First-principles data

bismuth monoiodide in P-1, neutral V_I defect (site 3 of 4), 32-site supercell, μ_Bi at the Bi-rich limit by MACE-MPA-0+D3(BJ) (machine-learned potential) → formation energy 1.08 eV
Mo2SSe3 in Pmc21, sheet, 1 layer by r2SCAN meta-GGA (remark: doubtful) → ionization potential 5.82 eV